DFT results

Au-Sn compound AuSn, (110)-oriented slab, approx. thickness 15 Å, Ag instead of the outermost Au | r²SCAN | near-Fermi-level density of states (DOS, window half-width ≈ 0.2 eV): 0.428 states/eV per atom
Ca-Rh-Pt compound Ca2Rh3Pt in R-3m, rhombohedral, Sr at the Ca position, 1 out of 8 | r²SCAN | lattice constant a: 5.317 angstrom | c-axis length: 13.22 angstrom | mean dopant–neighbour distance over the 16 closest atoms: 3.193 angstrom | volume change per atom: 0.964 %
BiSb2GaTe6 in Cm, monoclinic, freestanding sheet, 2-layer | HSE06+D3 | cleaving energy: 0.2 J m-2
Ta-W-Mo compound Ta3WMo in C2/m, monoclinic, (100) surface plane, thickness t = 13.1 Å | PBEsol | calculated bandgap energy: 0.0 eV
Mg5ZnO6 (magnesium zinc oxide) in R3, rhombohedral | r²SCAN | lattice constant a: 5.670 angstrom | c-axis length: 15.25 angstrom
CoPdSi (cobalt palladium silicide) in P4/nmm, tetragonal, neutral missing Pd atom, 24-atom simulation cell, with respect to the elemental phases | r²SCAN | E_f: 2.1 eV
Mg3Cd2ZnS6 in P3m1, Al substituting for Zn, 1 in 4 | r²SCAN | energy of substitution: 0.8 eV
Ta-W-Mo compound TaWMo in I4mm, tetragonal, (110) surface plane, thickness t = 13.5 Å | PBEsol | surface formation energy: 3.2 J m-2